Simulation summary

Formula  Space group  Case  Method  Remark  Result
ScV2Pd4Sb4  I-42m  -  DFT (r2SCAN)  -  cell volume per atom 21.5 A^3/atom
rhodium ruthenium oxide (RhRu2O6)  P42/mnm  -  DFT (r2SCAN)  -  crystallographic density Dx 7.09 g/cm³; decomposition energy (negative if stable) -2 meV/atom; cohesive energy 5.03 eV/atom; density of states at the Fermi level 0.63 per eV per atom
manganese gallium antimonide (Mn2GaSb)  P4/nmm  -  DFT (r2SCAN)  -  shear modulus G 8 GPa; elastic modulus (E) 22 GPa
CMn6NZn2  P4/mmm  -  DFT (r2SCAN)  -  cell volume per atom 12.6 A^3/atom
manganese aluminum fluoride (MnAlF7)  Imma  element: Li  DFT (r2SCAN)  -  average binding energy Eb of Li inserted into the lattice voids 4.92 eV; mean lithium intercalation potential 4.92 V; ΔV/V0 on Li insertion 10.3 %; lithium uptake in atoms per formula unit 1; energy above competing phases after full Li insertion 41 meV/atom
B3BaC2N(001) surface  Cmcm  -  DFT (r2SCAN)  -  work function 2.21 eV
manganese indium gallium arsenide (Mn3InGaAs4)  P-42m  -  r2SCAN+rVV10  -  E_form -0.29 eV/atom
hafnium vanadium oxide (HfV2O5)  C2/c  -  r2SCAN+U  the magnetic order is undecided  largest local moment 1.48 μ_B; magnetization 0.51 T; energy of the lowest non-ferromagnetic order relative to the ferromagnetic state 0.0 meV per magnetic atom
CoF2  Pbcn  (221) surface  r2SCAN+rVV10  -  surface energy γ 0.82 J/m²
CCuGe  P3  -  DFT (r2SCAN)  -  density of states at the Fermi level 0.13 per eV per atom
BaCr2TiO6  Cmcm  -  r2SCAN+U  -  E_form -2.86 eV/atom
MoCoPt2 intermetallic  Pmma  -  DFT (r2SCAN)  -  crystallographic density Dx 15.79 g/cm³; decomposition energy (negative if stable) 84 meV/atom; cohesive energy 5.64 eV/atom; density of states at the Fermi level 0.68 per eV per atom
Fe2CuBe2Al  P4/mmm  -  DFT (r2SCAN)  -  shear modulus G 82 GPa; elastic modulus (E) 207 GPa
rubidium strontium beryllium hydride (Rb2SrBeH6)  P21  -  DFT (r2SCAN)  -  crystallographic density Dx 2.82 g/cm³; decomposition energy (negative if stable) 41 meV/atom; cohesive energy 2.53 eV/atom
boron subarsenide (AsB6)  -  -  r2SCAN+rVV10  -  magnetization M 0.00 Bohr magnetons per atom
copper gold sulfide (CuAuS)  Cmcm  -  derived from AFQMC on cohesion (with the RPA's size correction)  -  cohesive energy gain due to electron correlation 1.96 eV/atom